Calculated properties

According to LDA, Zn$_{2}$Cd$_{2}$SSe$_{3}$ in No. 156 (remark: without LO-TO splitting) has a highest phonon wavenumber at q = 0 (without LO–TO splitting) of 321 cm⁻¹.

At the r2SCAN level, AlLaLi$_{2}$Te$_{4}$ in No. 10 (remark: doubtful) shows an average high-frequency dielectric constant of 8.923 and an orientationally averaged refractive index in the long-wavelength limit of 2.987.

At the PBEsol level, WTi5 in C2/m (remark: without LO-TO splitting) shows a highest phonon wavenumber at q = 0 (without LO–TO splitting) of 252 cm⁻¹.

At the PBEsol level, SnGe$_{5}$C$_{2}$ in No. 160 ((0001) in-plane biaxial strain of +0.75%) shows a cell volume per atom of 19 Å3/atom.

According to r²SCAN+D3(BJ), WVMo2S8 in P-6m2, no. 187 has a lowest q = 0 optical phonon frequency ν$_{opt}$ (minus sign if imaginary) of 21.12 cm⁻¹.

At the r2SCAN level, Ba6Bi3IBr2 in C2/m shows a mean bond length between the Ba site and its 6 nearest neighbours of 3.562 Å.

According to r²SCAN+rVV10, ScPdP in P-62m has a cell volume per atom of 16 Å3/atom.

At the HSE06 level, Ga$_{3}$AlO$_{4}$ in No. 1 shows a computed band gap E$_{g}$ of 3.2 eV.

According to PBEsol, rubidium bisulfide in No. 63 ((001) in-plane biaxial strain of +2%) has a cell volume per atom of 25 Å3/atom.

According to r²SCAN+D4, Bi$_{4}$CaSrO$_{8}$ in No. 8 ((100) in-plane biaxial strain of +2.4%) has a strain energy E$_{s}$ of 5.788 meV atom⁻¹ and an average in-plane normal stress (+ tensile, − compressive) of 2.153 GPa.

At the PBEsol level, ZnWO4 in P2/c (-1% uniaxial strain along [010]) (remark: without LO-TO splitting) shows a highest phonon wavenumber at q = 0 (without LO–TO splitting) of 882 cm⁻¹. As measured, unstrained ZnWO4 (wolframite, P2/c) has a highest zone-centre phonon of 906.9 cm⁻¹ (highest Raman-active mode (Ag); infrared modes not listed, Raman spectroscopy).

According to HSE06, Sn$_{3}$Pt$_{4}$Ti$_{4}$Si in No. 38 has a computed direct band gap of 1.306 eV.